DFT results

r2SCAN+rVV10 predicts that the etch step Cl2(g) → Cl (held as an anion, near the surface but with no covalent bond to it) + Cl (on the site's own Si and its neighbour Si), with the surface's Si-Si parted (the first reaction of Cl2 near the Si-Si back bond of (*Si)2(*SiCl)SiCl) on Si(100)-(2×1) passivated with one Cl per dimer atom (two per dimer) (1.18 nm² supercell) has a Cl···Cl separation in the transition state, a bond that is broken of 2.10 Å and a lower bound on the imaginary frequency of the transition state of 84 1/cm.